DFT results

| compound | system | theory | remark | ΔEB(Mg 2p3/2) relative to the substrate line [eV] | Mg 2p3/2 CLS in the initial-state approximation, relative to the substrate peak [eV] | Mg 2p3/2 core-level shift from the substrate line (final-state part only) [eV] |
|---|---|---|---|---|---|---|
| pristine MgO(100) | surface Mg atom (bonded to 5 O, and to N of the adsorbate; level with the adsorbate-free surface's top heavy atom) beside reacted trisilylamine (rearranged), coverage = 0.71/nm2 | r2SCAN ΔSCF on r2SCAN+rVV10 geometries | its lab check passed, but had no case like this; other products may be lower | 0.34 | 0.28 | 0.06 |